Calculated properties

crystal; symmetry; method; result
monoclinic C10H18MnN2O8; No. 14; r2SCAN+rVV10 shifted to the HSE06 gap; "absorption threshold for vertical transitions at α = 1 μm⁻¹ 3.97 eV; calculated absorption threshold measured from the band-gap energy 0.01 eV; absorption threshold for vertical transitions at α = 10 μm⁻¹ 5.12 eV; direct optical absorption coefficient α at λ = 589 nm 0.00 per μm; ideal solar conversion efficiency of a 0.5 micron thick PV cell without phonon-assisted absorption 0.0 %"
orthorhombic AgNiLa; No. 63; DFT (r2SCAN); "stiffness coefficient c44 21.1 GPa; stiffness coefficient c55 28.9 GPa; stiffness coefficient c66 20.3 GPa"